rVV10 predicts that C18H12N2S2 (space group C2) has a formation enthalpy of -0.03 eV per atom.
DD-PBE0 predicts that SiC2N4 (space group Pn-3m) (+2.4% equibiaxial strain in (111)) has an energy at which optical absorption first reaches 10 per micrometre of 7.656 eV, a reflectance (589 nm) of 4.461 %, a real refractive index (589 nm) of 1.536, an extinction coefficient k at 589 nm of 0.000, a real refractive index (193 nm) of 1.806 and an extinction coefficient k at 193 nm of 0.000.
AM05 gives Zn2LaSbAs (space group P4/nmm) an electronic density of states near the Fermi level (within about 0.2 eV) of 0.385 states/eV per atom.
r2SCAN+D3(BJ) predicts that C6H10S6 (space group C2) (P = 6 GPa) has a cell volume per atom of 10.3 Å^3/atom.
r2SCAN+rVV10 gives GeSn2S3Se3 (space group R3) a cell volume per atom of 23.5 Å^3/atom.
PBEsol+DMFT predicts that Sr2RuZnO6 (space group I4/m) has a largest paramagnetic-state d-shell local moment at long times of 1.444 μB, a maximum instantaneous local moment of a d shell of 2.111 μB and a quasiparticle mass enhancement factor m*/mb of 2.261.
HSE06 gives Na2O (space group P6_3mc) a computed band-gap energy of 3.07 eV.
AM05 gives B4P3As (space group I-42m) (-2% axial strain in the [001] direction) a computed lowest direct bandgap of 0.971 eV.
r2SCAN predicts that MnLaSiN (space group P4/nmm) ((110)-layered antiferromagnetic order) has a cell volume per atom of 16.1 Å^3/atom.
B1WC gives Zn4KAs3 (space group P4/mmm) a computed lowest direct bandgap of 0.848 eV.
PBEsol gives Co2Ge (space group Pnma) (+1.6% axial strain in the [010] direction) a cell volume per atom of 11.2 Å^3/atom.
r2SCAN+D3(BJ) gives C2N2S3 (space group Pnma) (P = 8 GPa) (remark: doubtful) an electron effective mass m* of 0.65 m_e.